Simulation summary

According to RPBE//r²SCAN+rVV10, the reaction Ni* + F* + Ga(NMe2)3(g) → Ni(NMe2)* + GaF(NMe2)2(g) at a top Ni atom (originally bonded to 5 F) on (110)-oriented NiF2 surface (1.20 nm² cell) (remark: not checked against measurements) has a ligand-uptake reaction energy of 0.68 eV.
At the RPBE//r²SCAN+rVV10 level, the reaction Zn* + TMEDA(g) → Zn(TMEDA)* (TMEDA = tetramethylethylenediamine) at the added Zn atom (originally bonded to 5 F) on ZnF2(110) with a single extra ZnF2 formula unit (1.65 nm² cell) (remark: not checked against measurements) shows a ligand-uptake reaction energy of -1.71 eV.
At the rev-vdW-DF2//r²SCAN+rVV10 level, the reaction Sn(NH2)3* + F* + NH3(g) → Sn(NH2)4* + HF(g) at a top Sn atom (originally bonded to 6 F) on (001)-oriented SnF4 surface (1.65 nm² cell) (remark: not checked against measurements; a state may be metastable) shows a ligand-uptake reaction energy of -0.02 eV.
According to HSE06-D3(BJ)//r²SCAN+rVV10, the reaction Zr(C2H5)3* + F* + Zn(C2H5)2(g) → Zr(C2H5)4* + ZnF(C2H5)(g) at a top Zr atom (originally bonded to 6 F) on amorphous ZrF4 model (1.39 nm² cell) (remark: not checked against measurements; one site of one small amorphous model) has a ligand-uptake reaction energy of 1.70 eV.
At the RPBE//r²SCAN+rVV10 level, the reaction Si(OCH3)* + CH3OH(g) → Si(OCH3)2* + H* (on O) at a top Si atom (originally bonded to 4 O) on amorphous SiO2 at a free-OH density of 1.4 nm⁻² (1.45 nm² cell) (remark: not checked against measurements; a state may be metastable; another Si also takes a fifth neighbour, which the equation doesn't show; one patch of a glass that a learned potential made; the site is in a strained three-membered ring; the surface is metastable, as it has a lower form) shows a ligand-uptake reaction energy of -0.50 eV.
At the RPBE//r²SCAN+rVV10 level, the reaction Al(CH3COO)* + F* + CH3COOH(g) → Al(CH3COO)2* + HF(g) at the added Al atom (originally bonded to 5 F) on α-AlF3(01-12) with one added AlF3 unit (1.92 nm² cell) (remark: not checked against measurements; a state may be metastable) shows a ligand-uptake reaction energy of -0.28 eV.
At the ωB97M-V//r²SCAN+rVV10 level, the reaction Sc(OCH3)* + F* + CH3OH(g) → Sc(OCH3)2* + HF(g) at a top Sc atom (originally bonded to 6 F) on sixfold-coordinated site on ScF3(100) (1.62 nm² cell) (remark: not checked against measurements) shows a ligand-uptake reaction energy of 0.51 eV.
At the rev-vdW-DF2//r²SCAN+rVV10 level, the reaction HfI3* + F* + SiI4(g) → HfI4* + SiFI3(g) at a top Hf atom (originally bonded to 6 F) on amorphous HfOF2 model (1.39 nm² cell) (remark: not checked against measurements; a state may be metastable; one site of one small amorphous model) shows a ligand-uptake reaction energy of 0.37 eV.
According to rev-vdW-DF2//r²SCAN+rVV10, the reaction Hf(OCH3)2* + F* + CH3OH(g) → Hf(OCH3)3* + HF(g) at a top Hf atom (originally bonded to 6 F; already out on the surface, 6.3 Å from its lattice site) on fluorinated (-111) facet of m-HfO2 carrying 18.3 F per square nanometre (in a rebuilt form of the surface, 1.31 nm² cell) (remark: not checked against measurements; includes a rearrangement of the surface; the surface has many rebuilt forms, and lower ones may exist; the surface is metastable, as it has a lower form) has a ligand-uptake reaction energy of 0.18 eV.
At the rev-vdW-DF2//r²SCAN+rVV10 level, the reaction Co* + Cl* + Hhfac(g) → Co(hfac)* + HCl(g) at the added Co atom (originally bonded to 4 Cl) on CoCl2(10-14) with one added CoCl2 unit (1.49 nm² cell) (remark: not checked against measurements) shows a ligand-uptake reaction energy of -0.45 eV.
According to RPBE//r²SCAN+rVV10, the reaction Y(NMe2)* + F* + Ga(NMe2)3(g) → Y(NMe2)2* + GaF(NMe2)2(g) at a top Y atom (originally bonded to 3 O and 3 F) on fluorinated bixbyite Y2O3(111) with 3.1 F/nm² (1.94 nm² cell) (remark: not checked against measurements; a state may be metastable) has a ligand-uptake reaction energy of 1.87 eV.
At the r²SCAN+rVV10 level, the reaction In(acnac)* + F* + Hacnac(g) → In(acnac)2* + HF(g) (acnac = 4-iminopent-2-en-2-olate) at a top In atom (originally bonded to 6 F) on (01-12)-oriented InF3 surface (1.17 nm² cell) (remark: not checked against measurements; a state may be metastable; crowded by its periodic images) shows a ligand-uptake reaction energy of -0.09 eV.
At the ωB97M-V//r²SCAN+rVV10 level, the reaction Ca* + F* + HNMe2(g) → Ca(NMe2)* + HF(g) at a top Ca atom (originally bonded to 7 F) on CaF2(111) (1.52 nm² cell) (remark: not checked against measurements) shows a ligand-uptake reaction energy of 2.21 eV.
According to rev-vdW-DF2//r²SCAN+rVV10, the reaction Hf(acnac)2* + Cl* + Hacnac(g) → Hf(acnac)3* + HCl(g) (acnac = 4-iminopent-2-en-2-olate) at a top Hf atom (originally bonded to 4 O and 3 Cl) on Cl-terminated m-HfO2(-111) (9.2 Cl nm⁻²) (1.31 nm² cell) (remark: not checked against measurements; includes the strain of a crowded layer; may include a rearrangement of the surface) has a ligand-uptake reaction energy of 0.37 eV.
At the r²SCAN+rVV10 level, the reaction Pb* + F* + SiH4(g) → PbH* + SiH3F(g) at a top Pb atom (originally bonded to 7 F) on β-PbF2 (111) facet (1.35 nm² cell) (remark: not checked against measurements; may include a rearrangement of the surface) shows a ligand-uptake reaction energy of 0.53 eV.
According to HSE06-D3(BJ)//r²SCAN+rVV10, the reaction Ga* + F* + Ga(NMe2)3(g) → Ga(NMe2)* + GaF(NMe2)2(g) at the added Ga atom (originally bonded to 6 F) on GaF3(01-12) with a single extra GaF3 formula unit (2.01 nm² cell) (remark: not checked against measurements; a state may be metastable) has a ligand-uptake reaction energy of -1.07 eV.
At the rev-vdW-DF2//r²SCAN+rVV10 level, the reaction Ga(SCH3)* + CH3SH(g) → Ga(SCH3)2* + H* (on O) at a top Ga atom (originally bonded to 3 O) on β-Ga2O3 (010), clean surface (1.37 nm² cell) (remark: not checked against measurements; a state may be metastable; the surface is metastable, as it has a lower form) shows a ligand-uptake reaction energy of -2.37 eV.
At the HSE06-D3(BJ)//r²SCAN+rVV10 level, the reaction Ba* + F* + HCOOH(g) → Ba(HCOO)* + HF(g) at a top Ba atom (originally bonded to 7 F) on (111)-oriented BaF2 surface (1.48 nm² cell) (remark: not checked against measurements) shows a ligand-uptake reaction energy of 0.17 eV.
At the RPBE//r²SCAN+rVV10 level, the reaction Al(OCH3)* + CH3OH(g) → Al(OCH3)2* + H* (on O) at a top Al atom (originally bonded to 3 O) on uncovered amorphous Al2O3 surface (1.11 nm² cell) (remark: not checked against measurements; one patch of a glass that a learned potential made) shows a ligand-uptake reaction energy of -1.47 eV.
At the r²SCAN+rVV10 level, the reaction Ag* + Cl* + CH3OH(g) → Ag(OCH3)* + HCl(g) at a top Ag atom (originally bonded to 4 Cl) on AgCl(100) (1.81 nm² cell) (remark: not checked against measurements; the whole slab distorted, so it may not be the real surface) shows a ligand-uptake reaction energy of 1.31 eV.
According to rev-vdW-DF2//r²SCAN+rVV10, the reaction Ti(CF3COO)3* + CF3COOH(g) → Ti(CF3COO)4* + H* (on O) at a top Ti atom (originally bonded to 5 O) on clean anatase TiO2(101) (1.55 nm² cell) (remark: not checked against measurements; a state may be metastable; the last uptake includes an O atom's return to its site) has a ligand-uptake reaction energy of -1.41 eV.
According to ωB97M-V//r²SCAN+rVV10, the reaction Mn(NMe2)* + Cl* + HNMe2(g) → Mn(NMe2)2* + HCl(g) at a top Mn atom (originally bonded to 5 Cl) on (10-14)-oriented MnCl2 surface (1.58 nm² cell) (remark: not checked against measurements) has a ligand-uptake reaction energy of 1.19 eV.
At the rev-vdW-DF2//r²SCAN+rVV10 level, the reaction Ga(OCH3)2* + F* + CH3OH(g) → Ga(OCH3)3* + HF(g) at a top Ga atom (originally bonded to 3 N and 3 F) on GaN(0001), with three F for every four top Ga atoms (1.40 nm² cell) (remark: not checked against measurements; a state may be metastable; the polar slab has an unscreened field) shows a ligand-uptake reaction energy of -0.10 eV.
According to r²SCAN+rVV10, the reaction Hf(OCH3)2* + F* + CH3OH(g) → Hf(OCH3)3* + HF(g) at the added Hf atom (originally bonded to 6 F) on HfF4(100) with a single extra HfF4 formula unit (1.52 nm² cell) (remark: not checked against measurements) has a ligand-uptake reaction energy of 0.19 eV.